{"formula": "sodium hexafluorostannate(IV)", "sg": "Fddd, No. 70", "xc": "r2SCAN", "calculated density [g/cm^3]": 3.87, "formation energy ΔE_cp relative to the most competing phases [meV per atom]": 30, "cohesive energy [eV per atom]": 4.10, "expt.": "Na2SnF6 (tetragonal): density = 3.64 g/cm³"}
{"formula": "CaCd2F6", "sg": "Immm", "xc": "r2SCAN", "calculated density [g/cm^3]": 5.31, "formation energy ΔE_cp relative to the most competing phases [meV per atom]": 2, "cohesive energy [eV per atom]": 4.13}
{"formula": "MgMnN2", "sg": "R-3m, No. 166", "xc": "r2SCAN", "calculated density [g/cm^3]": 4.92, "formation energy ΔE_cp relative to the most competing phases [meV per atom]": -170, "cohesive energy [eV per atom]": 4.48}
{"formula": "W2Se7", "sg": "P3m1", "xc": "r2SCAN+rVV10", "calculated density [g/cm^3]": 7.34, "formation energy ΔE_cp relative to the most competing phases [meV per atom]": 79, "cohesive energy [eV per atom]": 4.30}
{"formula": "magnesium pyrovanadate", "sg": "P-31m, No. 162", "xc": "r2SCAN", "calculated density [g/cm^3]": 2.81, "cohesive energy [eV per atom]": 5.74, "expt.": "Mg2V2O7 (phase not stated): density = 3.1 g/cm³ (298 K)"}
{"formula": "CsPdF5", "sg": "P2_1, No. 4", "xc": "r2SCAN+rVV10", "calculated density [g/cm^3]": 4.73, "formation energy ΔE_cp relative to the most competing phases [meV per atom]": -26, "cohesive energy [eV per atom]": 3.44}
{"formula": "Ba2TiReO6", "sg": "Fm-3m", "xc": "r2SCAN+U", "calculated density [g/cm^3]": 7.73, "density of states at the Fermi energy [per eV per atom]": 0.059}
{"formula": "OsCu3Al4", "sg": "Im-3m, No. 229", "xc": "PBE", "calculated density [g/cm^3]": 7.56, "formation energy ΔE_cp relative to the most competing phases [meV per atom]": 84, "cohesive energy [eV per atom]": 4.34, "density of states at the Fermi energy [per eV per atom]": 0.36}
{"formula": "CuAuSeS3", "sg": "P21/m", "xc": "r2SCAN+rVV10", "calculated density [g/cm^3]": 6.14, "cohesive energy [eV per atom]": 3.42}
{"formula": "Cr2TaNbO8", "sg": "P2, No. 3", "xc": "r2SCAN", "calculated density [g/cm^3]": 5.85, "formation energy ΔE_cp relative to the most competing phases [meV per atom]": 45, "cohesive energy [eV per atom]": 6.40}
{"formula": "Mg4Ni3O8", "sg": "I4/mmm", "xc": "r2SCAN+U", "calculated density [g/cm^3]": 4.62, "formation energy ΔE_cp relative to the most competing phases [meV per atom]": -16}
{"formula": "TiAsSe", "sg": "Immm, No. 71", "xc": "r2SCAN+rVV10", "calculated density [g/cm^3]": 6.26, "formation energy ΔE_cp relative to the most competing phases [meV per atom]": -1, "cohesive energy [eV per atom]": 4.58, "density of states at the Fermi energy [per eV per atom]": 0.15}
{"formula": "AlWO4", "sg": "Pmmm, No. 47", "xc": "r2SCAN", "calculated density [g/cm^3]": 7.46, "formation energy ΔE_cp relative to the most competing phases [meV per atom]": 241, "cohesive energy [eV per atom]": 6.29, "density of states at the Fermi energy [per eV per atom]": 0.16, "expt.": "AlWO4 (C2/m): density = 7.69 g/cm³ (single crystal)"}
{"formula": "Cs6FeMo2O10", "sg": "P-1, No. 2", "xc": "r2SCAN+U", "calculated density [g/cm^3]": 4.02, "formation energy ΔE_cp relative to the most competing phases [meV per atom]": 52}
{"formula": "ordered W0.5Mo0.5Cl3", "sg": "R3, No. 146", "xc": "r2SCAN+U+rVV10", "calculated density [g/cm^3]": 4.24, "formation energy ΔE_cp relative to the most competing phases [meV per atom]": 0}
{"formula": "NdCuSe2", "sg": "P2_1/c, No. 14", "xc": "r2SCAN", "calculated density [g/cm^3]": 6.75, "formation energy ΔE_cp relative to the most competing phases [meV per atom]": -12}
{"formula": "LaRhZn2", "sg": "R-3m, No. 166", "case": "non-spin-polarized", "xc": "r2SCAN", "calculated density [g/cm^3]": 8.26, "cohesive energy [eV per atom]": 3.59, "density of states at the Fermi energy [per eV per atom]": 0.56}
{"formula": "MoHg2P2S2", "sg": "P3m1, No. 156", "xc": "r2SCAN+rVV10", "calculated density [g/cm^3]": 7.02, "cohesive energy [eV per atom]": 3.35}
{"formula": "CsScSe2", "sg": "R-3m, No. 166", "xc": "PBE", "calculated density [g/cm^3]": 4.70, "formation energy ΔE_cp relative to the most competing phases [meV per atom]": -94, "cohesive energy [eV per atom]": 4.09}
{"formula": "ordered Cs0.75Na0.25Sn", "sg": "Cmcm, No. 63", "xc": "PBE", "calculated density [g/cm^3]": 3.88, "formation energy ΔE_cp relative to the most competing phases [meV per atom]": 55, "cohesive energy [eV per atom]": 2.25}
{"formula": "potassium auride oxide", "sg": "Pm-3m, No. 221", "xc": "r2SCAN+rVV10", "calculated density [g/cm^3]": 3.95, "formation energy ΔE_cp relative to the most competing phases [meV per atom]": 29, "cohesive energy [eV per atom]": 2.69}
{"formula": "UReC2", "sg": "Pnma, No. 62", "xc": "r2SCAN", "calculated density [g/cm^3]": 15.09, "formation energy ΔE_cp relative to the most competing phases [meV per atom]": -11, "cohesive energy [eV per atom]": 7.32, "density of states at the Fermi energy [per eV per atom]": 0.48}
{"formula": "CsCd4Bi3", "sg": "P4/mmm, No. 123", "xc": "r2SCAN+rVV10", "calculated density [g/cm^3]": 7.58, "formation energy ΔE_cp relative to the most competing phases [meV per atom]": 15, "cohesive energy [eV per atom]": 1.90, "density of states at the Fermi energy [per eV per atom]": 0.10}
{"formula": "PbBi2S4", "sg": "R-3m", "xc": "r2SCAN+rVV10", "calculated density [g/cm^3]": 6.84, "formation energy ΔE_cp relative to the most competing phases [meV per atom]": 27, "cohesive energy [eV per atom]": 3.42, "expt.": "PbBi2S4 (galenabismuthite, Pnma): density = 7.04 g/cm³ (298 K)"}
{"formula": "MnAlI5", "sg": "C2/c, No. 15", "xc": "r2SCAN+U+rVV10", "calculated density [g/cm^3]": 4.24, "formation energy ΔE_cp relative to the most competing phases [meV per atom]": 50}
{"formula": "Ti6Os2Be", "sg": "I4/mmm, No. 139", "xc": "r2SCAN+rVV10", "calculated density [g/cm^3]": 8.34, "formation energy ΔE_cp relative to the most competing phases [meV per atom]": 75, "cohesive energy [eV per atom]": 5.97, "density of states at the Fermi energy [per eV per atom]": 0.94}
{"formula": "diplatinum silicide", "sg": "Fm-3m, No. 225", "xc": "r2SCAN", "calculated density [g/cm^3]": 15.03, "formation energy ΔE_cp relative to the most competing phases [meV per atom]": 14, "cohesive energy [eV per atom]": 6.10, "density of states at the Fermi energy [per eV per atom]": 0.66, "expt.": "Pt2Si (I4/mmm): density = 16.268 g/cm³ (X-ray)"}
{"formula": "zirconium(II) chloride", "sg": "C2/m, No. 12", "xc": "r2SCAN+D4", "calculated density [g/cm^3]": 4.00, "formation energy ΔE_cp relative to the most competing phases [meV per atom]": 103, "density of states at the Fermi energy [per eV per atom]": 0.17}
{"formula": "ErGaO3", "sg": "Cmcm, No. 63", "xc": "r2SCAN", "calculated density [g/cm^3]": 8.95, "formation energy ΔE_cp relative to the most competing phases [meV per atom]": 87}
{"formula": "Cs3V2Br9", "sg": "P-3m1, No. 164", "xc": "r2SCAN+U+rVV10", "calculated density [g/cm^3]": 4.54, "formation energy ΔE_cp relative to the most competing phases [meV per atom]": 37}
{"formula": "Rb2NaHoF6", "sg": "I4/m, No. 87", "xc": "r2SCAN", "calculated density [g/cm^3]": 4.61, "formation energy ΔE_cp relative to the most competing phases [meV per atom]": -18}
{"formula": "V2(BO3)(CO3)", "sg": "R32, No. 155", "xc": "r2SCAN", "calculated density [g/cm^3]": 3.92, "formation energy ΔE_cp relative to the most competing phases [meV per atom]": 70, "cohesive energy [eV per atom]": 6.26, "density of states at the Fermi energy [per eV per atom]": 0.26}